Within DFT (r2SCAN), Cs4RaU3O12 (Fmm2) is found to have a magnetic moment of 0.0 μB/atom.
Within an optimally tuned hybrid with spin-orbit coupling, Hg3AsO4I (Pc) is found to have a theoretical band gap of 2.4 eV.